Computed values

crystal & symmetry & system & method & typical distance from Sn to the nearest Sn [Å] & typical distance from Sn to the nearest Ru [Å] & typical distance from Ru to the nearest Ru [Å] \\
\hline
hexagonal elemental ruthenium & P6$_{3}$/mmc & Sn randomly substituted for Ru, c = 6.2/100 per lattice site & DFT-PBEsol & 3.61 & 2.67 & 2.59 \\